Computed values

Within r2SCAN with HSE06 band edges, CdTe (001) with a VB overlayer (remark: this method failed its lab check) is found to have an n-type Schottky barrier of 0.37 eV and a p-type Schottky barrier of 0.88 eV.
Within r2SCAN, Al3W on amorphous ZrO2 (remark: a learned potential made the glass; this method failed a lab check: effective work function on HfO₂) is found to have a gate electrode EWF of 3.671 eV.
I-42d CuInS2(110) on F-43m AlAs(110) was studied in HSE06, where its valence band offset (film relative to the substrate) equals -0.13 eV.
amorphous SrO on 4H-SiC was studied in r2SCAN with hybrid band edges (remark: a learned potential made the glass), where its hole barrier height equals 1.859 eV.